Calculated properties

Formula & Symmetry & Theory & E$_{form}$ [eV per atom] \\
\hline
Cu$_2$GaAl$_2$ & P$\bar{3}$m1, No. 164 & hybrid DFT (HSE06) & -0.1 \\
ZrNbGe$_2$Sb$_2$ & P4mm, No. 99 & DFT (LDA) & -0.6 \\
HgAl2Te4 & P-42m & DFT-PBEsol & -0.3 \\
LiKSSe4 & I-4 & DFT (r2SCAN) & -0.4 \\
Cu$_2$Ga$_4$As$_2$SeS$_3$ & C2, No. 5 & DFT-PBEsol & -0.5 \\
Ga$_2$Al$_2$Te$_3$Se$_3$ & Cm, No. 8 & r2SCAN+rVV10 & -0.6 \\
Y$_2$Cu$_2$Te & P$\bar{6}$m2, No. 187 & hybrid DFT (HSE06) & -0.8 \\
V3Pd2 & I4/mmm & DFT (r2SCAN) & -0.2 \\